{"compound": "monoclinic HfO2", "system": "complex of a W dopant on a Hf site and a Sr dopant on a Hf site (W_Hf–Sr_Hf), charge -1, spin 1/2, about C1 symmetry, nucleus: Hf with 7 O at 2.06 to 2.26 Å, 3.45 Å from the atom with the most spin", "method": "DFT-HSE06", "remark": "hardly checked against measurements for such a metal; the isotropic part lacks core polarization", "isotropic ¹⁷⁷Hf hyperfine coupling a [MHz]": 7.29, "axial ¹⁷⁷Hf hyperfine coupling b (A∥ = a + 2b) [MHz]": -0.19}